Simulation summary

Crystal; Symmetry; Theory; Formation energy from the elements [eV atom⁻¹]
VWMo2; P4/mmm; r²SCAN; -0.10